First-principles data

## cubic perovskite BaNbO₃ (space group Pm3̄m, #221), Y at the Ba position (Y_Ba), 1 in every 8 substituted
r²SCAN+D3(BJ)-ATM+SOC results
remark: doubtful
mean density of states in a window of roughly ±0.4 eV centred on EF: 0.302 states/eV per atom

## Sc₄O (space group Cmce, #64), (110) surface, 8.4-Å-thick slab
HSE06 results
work function Φ: 2.77 eV